crystal & space group & method & bulk modulus [GPa] \\
\hline
monoclinic W$_2$MoSi$_6$ & C2/m & MACE-MPA-0 (machine-learned potential) & 289 \\